formula, theory, remark, electron effective mass (mean) [mₑ]
amorphous Ga-Zn oxide (Ga:Zn = 5:1), DFT-HSE06, a learned potential made the glass; not checked against measurements, 0.298
amorphous In-Ga-Zn oxide (In:Ga:Zn = 1:2:1), TASK, a learned potential made the glass; not checked against measurements, 0.310
amorphous In_5Zn_1O_x, DFT-r2SCAN, a learned potential made the glass; not checked against measurements, 0.191